Relaxed structures from a DFT study of interstitial N at the threading edge (a-type) dislocation in AlN (P63mc)

They can include metastable forms and reference structures, such as a clean host or a free molecule. Learned potentials proposed many of the starting structures, and made any amorphous part.

The defect in the perfect supercell (Al336N337, charge -3), relaxed in r2SCAN:
673
Lattice="17.088 -18.8346 0 20.1949 18.8346 0 0 0 9.9566" pbc="T T T"
Al 32.465 -0.803 0.141
N 33.959 -1.665 0.291
N 17.109 -17.017 1.835
N 31.05 -3.568 1.843
N 34.153 1.805 1.843
N 15.526 12.532 1.835
N 15.534 -14.34 1.87
N 18.648 -14.338 1.874
N 21.755 -14.34 1.884
N 13.982 -11.65 1.883
N 17.089 -11.653 1.882
N 20.197 -11.652 1.884
N 23.303 -11.654 1.887
N 10.872 -11.648 1.887
N 9.323 -8.962 1.89
N 12.43 -8.962 1.889
N 15.536 -8.963 1.888
N 18.641 -8.964 1.888
N 21.747 -8.965 1.888
N 24.852 -8.966 1.886
N 7.776 -6.275 1.89
N 10.88 -6.273 1.891
N 13.984 -6.273 1.891
N 17.088 -6.274 1.891
N 20.192 -6.275 1.89
N 23.297 -6.276 1.888
N 26.401 -6.277 1.882
N 29.508 -6.277 1.87
N 6.233 -3.583 1.888
N 9.332 -3.583 1.891
N 12.433 -3.583 1.893
N 15.536 -3.584 1.893
N 18.639 -3.585 1.892
N 21.741 -3.585 1.891
N 24.843 -3.586 1.887
N 27.944 -3.585 1.879
N 1.636 -0.871 1.886
N 4.696 -0.889 1.887
N 7.786 -0.89 1.89
N 10.883 -0.892 1.892
N 13.984 -0.893 1.893
N 17.085 -0.894 1.893
N 20.186 -0.894 1.892
N 23.284 -0.893 1.89
N 26.372 -0.89 1.886
N 29.434 -0.885 1.878
N 35.831 -0.861 1.911
N 3.123 1.81 1.879
N 6.225 1.803 1.887
N 9.327 1.8 1.89
N 12.43 1.798 1.892
N 15.533 1.796 1.892
N 18.637 1.796 1.893
N 21.739 1.796 1.892
N 24.84 1.799 1.891
N 27.938 1.808 1.891
N 31.02 1.861 1.878
N 7.771 4.491 1.888
N 10.875 4.489 1.889
N 13.979 4.486 1.89
N 17.085 4.484 1.89
N 20.191 4.483 1.891
N 23.296 4.484 1.891
N 26.398 4.493 1.89
N 29.494 4.514 1.886
N 32.615 4.502 1.879
N 9.32 7.179 1.887
N 12.425 7.176 1.885
N 15.531 7.171 1.885
N 18.64 7.168 1.888
N 21.751 7.165 1.89
N 24.854 7.176 1.891
N 27.956 7.188 1.889
N 20.207 9.839 1.887
N 10.87 9.868 1.882
N 13.975 9.86 1.875
N 17.084 9.85 1.88
N 23.309 9.858 1.888
N 26.412 9.87 1.89
N 18.663 12.479 1.886
N 21.764 12.538 1.879
N 24.867 12.556 1.886
N 17.11 15.147 1.912
N 20.243 15.224 1.862
N 23.331 15.25 1.879
N 32.382 -0.755 2.051
Al 34.123 -1.76 2.17
Al 35.74 0.897 2.4
Al 15.542 14.347 2.4
Al 18.671 14.32 2.404
Al 20.239 17.037 2.404
Al 13.981 -15.257 2.451
Al 17.088 -15.256 2.451
Al 20.192 -15.247 2.47
Al 12.428 -12.554 2.473
Al 15.534 -12.563 2.468
Al 18.64 -12.559 2.47
Al 21.747 -12.555 2.475
Al 10.874 -9.862 2.478
Al 13.982 -9.866 2.476
Al 17.087 -9.868 2.475
Al 20.194 -9.866 2.476
Al 23.302 -9.863 2.477
Al 26.411 -9.859 2.474
Al 9.321 -7.171 2.48
Al 12.428 -7.173 2.48
Al 15.535 -7.175 2.48
Al 18.641 -7.175 2.479
Al 21.748 -7.174 2.478
Al 24.857 -7.171 2.475
Al 27.968 -7.166 2.467
Al 4.664 -4.479 2.475
Al 7.77 -4.48 2.48
Al 10.876 -4.481 2.482
Al 13.982 -4.482 2.482
Al 17.087 -4.483 2.482
Al 20.193 -4.483 2.481
Al 23.3 -4.483 2.478
Al 26.408 -4.482 2.472
Al 29.526 -4.474 2.451
Al 3.126 -1.791 2.486
Al 6.223 -1.79 2.48
Al 9.325 -1.79 2.482
Al 12.429 -1.79 2.482
Al 15.533 -1.79 2.483
Al 18.638 -1.791 2.482
Al 21.741 -1.791 2.481
Al 24.84 -1.792 2.479
Al 27.928 -1.791 2.476
Al 30.985 -1.789 2.512
Al 1.55 0.895 2.464
Al 4.658 0.898 2.473
Al 7.767 0.901 2.479
Al 10.874 0.902 2.481
Al 13.98 0.902 2.482
Al 17.085 0.902 2.482
Al 20.19 0.901 2.482
Al 23.296 0.901 2.481
Al 26.401 0.901 2.478
Al 29.511 0.902 2.47
Al 32.579 0.971 2.512
Al 6.212 3.59 2.476
Al 9.32 3.593 2.478
Al 12.427 3.594 2.48
Al 15.533 3.594 2.48
Al 18.638 3.594 2.481
Al 21.745 3.592 2.481
Al 24.852 3.592 2.481
Al 27.957 3.596 2.478
Al 31.052 3.619 2.476
Al 7.767 6.283 2.477
Al 10.875 6.285 2.476
Al 13.981 6.286 2.476
Al 17.087 6.287 2.477
Al 20.193 6.284 2.479
Al 23.301 6.281 2.481
Al 26.406 6.285 2.48
Al 29.509 6.294 2.479
Al 12.431 8.978 2.47
Al 15.535 8.978 2.47
Al 18.642 8.978 2.474
Al 21.752 8.967 2.481
Al 24.855 8.973 2.48
Al 27.96 8.978 2.48
Al 20.205 11.649 2.486
Al 13.99 11.67 2.451
Al 17.091 11.671 2.464
Al 23.303 11.662 2.475
Al 26.408 11.666 2.479
Al 21.76 14.348 2.465
N 34.152 -1.776 4.231
N 35.726 0.983 4.277
N 15.46 14.316 4.277
N 18.688 14.327 4.292
N 20.243 17.019 4.292
N 13.975 -15.219 4.354
N 17.094 -15.225 4.353
N 20.199 -15.239 4.369
N 21.75 -12.55 4.375
N 12.424 -12.541 4.372
N 15.535 -12.543 4.367
N 18.645 -12.546 4.37
N 10.875 -9.856 4.378
N 13.982 -9.857 4.376
N 17.089 -9.859 4.375
N 20.195 -9.86 4.376
N 23.3 -9.862 4.376
N 26.405 -9.864 4.374
N 9.326 -7.17 4.38
N 12.431 -7.17 4.38
N 15.536 -7.17 4.38
N 18.64 -7.171 4.379
N 21.745 -7.172 4.378
N 24.849 -7.173 4.375
N 27.952 -7.176 4.367
N 4.679 -4.485 4.374
N 7.779 -4.481 4.379
N 10.881 -4.48 4.381
N 13.984 -4.481 4.382
N 17.087 -4.482 4.381
N 20.19 -4.482 4.38
N 23.292 -4.483 4.378
N 26.393 -4.483 4.372
N 29.489 -4.488 4.354
N 3.125 -1.792 4.381
N 6.228 -1.79 4.379
N 9.33 -1.789 4.381
N 12.432 -1.79 4.382
N 15.534 -1.791 4.382
N 18.636 -1.792 4.382
N 21.738 -1.792 4.381
N 24.837 -1.792 4.378
N 27.932 -1.79 4.377
N 31.01 -1.808 4.398
N 1.554 0.903 4.364
N 4.667 0.903 4.372
N 7.773 0.902 4.378
N 10.877 0.901 4.381
N 13.981 0.9 4.382
N 17.085 0.899 4.382
N 20.188 0.899 4.382
N 23.292 0.9 4.381
N 26.395 0.902 4.378
N 29.502 0.907 4.374
N 32.608 0.959 4.398
N 6.218 3.593 4.375
N 9.323 3.592 4.378
N 12.428 3.591 4.38
N 15.533 3.589 4.38
N 18.638 3.589 4.381
N 21.743 3.589 4.381
N 24.848 3.591 4.38
N 27.953 3.598 4.378
N 31.054 3.614 4.377
N 7.768 6.282 4.377
N 10.873 6.28 4.376
N 13.979 6.279 4.376
N 17.086 6.278 4.377
N 20.193 6.278 4.379
N 23.301 6.278 4.381
N 26.406 6.283 4.38
N 29.51 6.294 4.378
N 12.422 8.967 4.37
N 15.532 8.968 4.37
N 18.641 8.968 4.373
N 21.753 8.964 4.379
N 24.86 8.968 4.379
N 27.964 8.976 4.38
N 13.967 11.649 4.353
N 17.085 11.663 4.364
N 20.206 11.651 4.382
N 23.316 11.653 4.374
N 26.418 11.662 4.378
N 21.782 14.336 4.356
Al 35.747 -0.873 4.724
Al 17.079 15.226 4.724
Al 17.078 -17.043 4.938
Al 15.534 -14.354 4.947
Al 29.52 -6.271 4.947
Al 31.068 -3.597 4.946
Al 32.627 -0.896 4.854
Al 34.186 1.804 4.946
Al 15.534 12.572 4.938
Al 20.196 15.251 4.935
Al 18.638 -14.353 4.955
Al 21.743 -14.352 4.963
Al 10.873 -11.655 4.966
Al 13.981 -11.66 4.962
Al 17.087 -11.662 4.96
Al 20.193 -11.66 4.963
Al 23.3 -11.658 4.965
Al 9.32 -8.964 4.969
Al 12.428 -8.967 4.968
Al 15.535 -8.969 4.966
Al 18.641 -8.969 4.966
Al 21.748 -8.968 4.966
Al 24.856 -8.965 4.965
Al 7.766 -6.273 4.969
Al 10.874 -6.275 4.97
Al 13.981 -6.277 4.97
Al 17.088 -6.277 4.969
Al 20.194 -6.277 4.969
Al 23.302 -6.276 4.966
Al 26.411 -6.274 4.961
Al 6.213 -3.583 4.968
Al 9.321 -3.583 4.97
Al 12.428 -3.584 4.971
Al 15.534 -3.585 4.971
Al 18.64 -3.585 4.971
Al 21.746 -3.585 4.969
Al 24.853 -3.585 4.966
Al 27.962 -3.585 4.958
Al 1.521 -0.916 4.985
Al 4.653 -0.897 4.97
Al 7.766 -0.893 4.97
Al 10.874 -0.892 4.971
Al 13.98 -0.892 4.972
Al 17.086 -0.892 4.972
Al 20.191 -0.893 4.971
Al 23.295 -0.893 4.97
Al 26.398 -0.893 4.968
Al 29.501 -0.892 4.976
Al 3.093 1.785 4.959
Al 6.207 1.794 4.966
Al 9.318 1.798 4.969
Al 12.426 1.8 4.97
Al 15.533 1.8 4.971
Al 18.638 1.8 4.971
Al 21.744 1.799 4.971
Al 24.851 1.798 4.969
Al 27.96 1.798 4.965
Al 31.06 1.808 4.976
Al 7.764 4.487 4.966
Al 10.873 4.49 4.968
Al 13.98 4.493 4.968
Al 17.086 4.494 4.969
Al 20.192 4.492 4.97
Al 23.299 4.49 4.971
Al 26.405 4.49 4.969
Al 29.509 4.495 4.968
Al 32.623 4.487 4.958
Al 9.321 7.18 4.965
Al 12.428 7.183 4.964
Al 15.535 7.188 4.964
Al 18.64 7.189 4.967
Al 21.746 7.182 4.97
Al 24.853 7.181 4.97
Al 27.958 7.183 4.969
Al 10.877 9.873 4.96
Al 13.983 9.876 4.956
Al 17.091 9.889 4.96
Al 20.194 9.88 4.971
Al 23.3 9.873 4.968
Al 26.406 9.873 4.969
Al 18.645 12.601 4.985
Al 21.748 12.565 4.965
Al 24.852 12.563 4.966
Al 23.298 15.25 4.965
N 35.778 -0.765 6.561
N 17 15.145 6.561
N 17.101 -17.011 6.835
N 15.533 -14.338 6.849
N 29.505 -6.277 6.849
N 31.043 -3.586 6.842
N 32.644 -0.906 6.804
N 34.165 1.82 6.842
N 15.517 12.536 6.835
N 20.234 15.229 6.805
N 18.646 -14.337 6.855
N 21.751 -14.344 6.862
N 10.872 -11.651 6.866
N 13.981 -11.651 6.862
N 17.089 -11.652 6.861
N 20.196 -11.652 6.863
N 23.302 -11.655 6.865
N 9.323 -8.963 6.869
N 12.43 -8.963 6.867
N 15.536 -8.963 6.866
N 18.641 -8.964 6.866
N 21.747 -8.965 6.866
N 24.852 -8.966 6.865
N 7.775 -6.275 6.869
N 10.879 -6.273 6.87
N 13.984 -6.273 6.87
N 17.088 -6.274 6.869
N 20.192 -6.275 6.869
N 23.297 -6.275 6.866
N 26.401 -6.276 6.861
N 6.227 -3.584 6.866
N 9.33 -3.583 6.87
N 12.432 -3.583 6.871
N 15.536 -3.584 6.871
N 18.639 -3.584 6.871
N 21.742 -3.585 6.869
N 24.845 -3.585 6.866
N 27.948 -3.585 6.858
N 1.526 -0.909 6.87
N 4.668 -0.892 6.864
N 7.777 -0.892 6.868
N 10.88 -0.892 6.87
N 13.983 -0.893 6.871
N 17.086 -0.893 6.871
N 20.188 -0.894 6.871
N 23.291 -0.893 6.869
N 26.393 -0.891 6.866
N 29.5 -0.884 6.867
N 3.112 1.799 6.856
N 6.219 1.799 6.865
N 9.325 1.799 6.868
N 12.429 1.798 6.87
N 15.533 1.797 6.87
N 18.637 1.796 6.871
N 21.741 1.796 6.87
N 24.844 1.798 6.869
N 27.948 1.803 6.865
N 31.053 1.803 6.867
N 7.769 4.49 6.866
N 10.874 4.488 6.868
N 13.98 4.487 6.868
N 17.085 4.486 6.869
N 20.191 4.485 6.87
N 23.296 4.486 6.87
N 26.401 4.49 6.869
N 29.505 4.496 6.866
N 32.617 4.498 6.858
N 9.319 7.179 6.865
N 12.424 7.176 6.864
N 15.532 7.176 6.863
N 18.64 7.175 6.866
N 21.748 7.173 6.868
N 24.854 7.176 6.869
N 27.959 7.183 6.868
N 10.869 9.867 6.86
N 13.974 9.861 6.856
N 17.088 9.866 6.856
N 20.197 9.865 6.865
N 23.308 9.862 6.866
N 26.412 9.869 6.868
N 21.763 12.547 6.859
N 18.641 12.593 6.87
N 24.865 12.556 6.865
N 23.322 15.246 6.859
Al 34.295 -1.859 7.074
Al 13.98 -15.254 7.445
Al 17.086 -15.253 7.438
Al 20.188 -15.255 7.445
Al 15.533 -12.562 7.447
Al 18.64 -12.56 7.45
Al 27.968 -7.166 7.447
Al 29.523 -4.475 7.445
Al 3.065 -1.789 7.447
Al 27.963 -1.79 7.449
Al 31.102 -1.785 7.43
Al 1.534 0.864 7.432
Al 32.634 0.868 7.43
Al 35.73 0.878 7.371
Al 31.069 3.588 7.449
Al 12.431 8.978 7.45
Al 15.54 8.986 7.446
Al 13.987 11.67 7.439
Al 17.11 11.7 7.433
Al 20.173 11.7 7.448
Al 15.554 14.365 7.371
Al 21.734 14.363 7.435
Al 12.427 -12.558 7.452
Al 21.746 -12.558 7.453
Al 10.874 -9.863 7.457
Al 13.981 -9.867 7.455
Al 17.087 -9.868 7.454
Al 20.194 -9.866 7.455
Al 23.302 -9.864 7.455
Al 26.411 -9.86 7.453
Al 9.32 -7.171 7.459
Al 12.428 -7.174 7.459
Al 15.534 -7.175 7.458
Al 18.641 -7.175 7.458
Al 21.748 -7.173 7.457
Al 24.857 -7.171 7.454
Al 4.656 -4.477 7.455
Al 7.767 -4.479 7.458
Al 10.875 -4.481 7.46
Al 13.981 -4.482 7.46
Al 17.087 -4.483 7.46
Al 20.194 -4.483 7.459
Al 23.301 -4.482 7.457
Al 26.411 -4.479 7.452
Al 6.206 -1.79 7.455
Al 9.32 -1.79 7.458
Al 12.427 -1.79 7.46
Al 15.533 -1.79 7.461
Al 18.639 -1.791 7.46
Al 21.745 -1.791 7.459
Al 24.852 -1.79 7.456
Al 4.649 0.894 7.451
Al 7.763 0.9 7.456
Al 10.873 0.902 7.459
Al 13.98 0.903 7.46
Al 17.086 0.902 7.46
Al 20.191 0.902 7.46
Al 23.298 0.901 7.459
Al 26.406 0.901 7.456
Al 29.514 0.901 7.459
Al 6.21 3.588 7.453
Al 9.319 3.592 7.457
Al 12.427 3.594 7.458
Al 15.533 3.595 7.458
Al 18.639 3.595 7.459
Al 21.745 3.594 7.459
Al 24.852 3.592 7.458
Al 27.96 3.592 7.456
Al 7.766 6.282 7.455
Al 10.874 6.285 7.455
Al 13.982 6.288 7.454
Al 17.087 6.29 7.455
Al 20.192 6.288 7.457
Al 23.299 6.284 7.458
Al 26.406 6.283 7.458
Al 29.514 6.283 7.456
Al 18.641 8.988 7.452
Al 21.744 8.981 7.455
Al 24.853 8.975 7.458
Al 27.96 8.975 7.458
Al 23.297 11.667 7.455
Al 26.406 11.666 7.457
Al 18.581 14.603 7.551
Al 19.949 16.973 7.551
N 18.217 16.393 8.426
N 13.977 -15.254 9.341
N 17.085 -15.253 9.335
N 20.203 -15.232 9.345
N 15.534 -12.555 9.347
N 18.641 -12.553 9.349
N 27.961 -7.169 9.347
N 29.52 -4.472 9.341
N 3.181 -1.791 9.344
N 27.925 -1.791 9.345
N 31.011 -1.757 9.329
N 35.721 0.839 9.277
N 1.584 0.918 9.332
N 32.565 0.933 9.329
N 31.052 3.621 9.345
N 12.427 8.974 9.349
N 15.528 8.961 9.346
N 17.088 11.629 9.333
N 20.233 11.603 9.344
N 13.986 11.671 9.335
N 21.8 14.325 9.334
N 15.583 14.393 9.277
N 12.427 -12.549 9.351
N 21.751 -12.548 9.352
N 10.877 -9.859 9.357
N 13.983 -9.861 9.354
N 17.088 -9.862 9.354
N 20.194 -9.862 9.355
N 23.301 -9.861 9.354
N 26.408 -9.861 9.353
N 9.328 -7.171 9.358
N 12.432 -7.171 9.358
N 15.536 -7.172 9.358
N 18.64 -7.172 9.357
N 21.746 -7.172 9.356
N 24.852 -7.172 9.353
N 4.688 -4.487 9.353
N 7.783 -4.482 9.357
N 10.883 -4.481 9.359
N 13.984 -4.481 9.36
N 17.087 -4.482 9.36
N 20.191 -4.483 9.359
N 23.295 -4.483 9.356
N 26.402 -4.482 9.351
N 6.247 -1.791 9.354
N 9.336 -1.79 9.358
N 12.434 -1.791 9.36
N 15.535 -1.791 9.36
N 18.637 -1.792 9.36
N 21.738 -1.793 9.358
N 24.836 -1.792 9.354
N 4.678 0.908 9.353
N 7.778 0.904 9.357
N 10.879 0.901 9.359
N 13.982 0.9 9.36
N 17.085 0.899 9.36
N 20.188 0.898 9.36
N 23.291 0.899 9.359
N 26.392 0.903 9.356
N 29.486 0.916 9.358
N 6.22 3.597 9.354
N 9.324 3.594 9.357
N 12.428 3.591 9.357
N 15.532 3.588 9.358
N 18.637 3.587 9.359
N 21.743 3.587 9.359
N 24.849 3.59 9.358
N 27.951 3.6 9.356
N 7.769 6.285 9.355
N 10.874 6.283 9.355
N 13.978 6.278 9.354
N 17.084 6.275 9.355
N 20.194 6.273 9.357
N 23.304 6.273 9.357
N 26.407 6.283 9.358
N 29.51 6.295 9.354
N 21.764 8.947 9.354
N 18.642 8.956 9.353
N 24.863 8.966 9.357
N 27.965 8.976 9.357
N 23.322 11.647 9.354
N 26.42 11.66 9.356
N 18.731 14.197 9.439
N 20.377 17.046 9.439
Al 35.666 -1.084 9.825
Al 17.222 15.401 9.825
Al 17.07 -17.096 9.894
Al 15.531 -14.372 9.927
Al 18.632 -14.365 9.931
Al 21.746 -14.348 9.94
Al 10.876 -11.659 9.943
Al 13.982 -11.665 9.94
Al 17.085 -11.667 9.939
Al 20.191 -11.663 9.941
Al 23.301 -11.656 9.943
Al 9.321 -8.965 9.947
Al 12.429 -8.969 9.946
Al 15.535 -8.971 9.945
Al 18.64 -8.971 9.944
Al 21.748 -8.968 9.944
Al 24.857 -8.964 9.943
Al 7.768 -6.274 9.946
Al 10.876 -6.276 9.948
Al 13.982 -6.277 9.948
Al 17.088 -6.278 9.948
Al 20.194 -6.278 9.947
Al 23.303 -6.276 9.945
Al 26.415 -6.272 9.939
Al 29.534 -6.26 9.927
Al 6.219 -3.583 9.944
Al 9.324 -3.584 9.948
Al 12.429 -3.584 9.949
Al 15.535 -3.585 9.949
Al 18.64 -3.586 9.949
Al 21.747 -3.586 9.947
Al 24.857 -3.585 9.943
Al 27.974 -3.582 9.935
Al 31.125 -3.55 9.899
Al 4.686 -0.894 9.942
Al 7.777 -0.892 9.947
Al 10.878 -0.892 9.949
Al 13.982 -0.892 9.95
Al 17.086 -0.893 9.95
Al 20.19 -0.894 9.949
Al 23.294 -0.894 9.947
Al 26.394 -0.894 9.943
Al 29.48 -0.891 9.936
Al 34.175 1.731 9.899
Al 3.107 1.8 9.935
Al 6.215 1.799 9.944
Al 9.322 1.8 9.947
Al 12.427 1.8 9.948
Al 15.533 1.8 9.949
Al 18.638 1.799 9.949
Al 21.744 1.798 9.949
Al 24.849 1.798 9.948
Al 27.95 1.803 9.95
Al 31.048 1.826 9.936
Al 7.766 4.489 9.944
Al 10.874 4.492 9.946
Al 13.98 4.492 9.946
Al 17.086 4.492 9.947
Al 20.192 4.489 9.948
Al 23.3 4.487 9.948
Al 26.404 4.491 9.948
Al 29.508 4.499 9.943
Al 32.627 4.475 9.935
Al 9.322 7.182 9.943
Al 12.43 7.187 9.942
Al 15.533 7.184 9.942
Al 18.64 7.18 9.945
Al 21.751 7.173 9.947
Al 24.854 7.179 9.947
Al 27.959 7.184 9.946
Al 20.208 9.85 9.942
Al 10.88 9.877 9.938
Al 13.991 9.888 9.932
Al 17.084 9.869 9.936
Al 23.303 9.867 9.944
Al 26.408 9.872 9.946
Al 15.575 12.606 9.894
Al 21.748 12.554 9.931
Al 24.855 12.562 9.942
Al 20.221 15.236 9.922
Al 23.308 15.255 9.931
Al 1.634 -0.877 9.952
Al 18.668 12.483 9.953
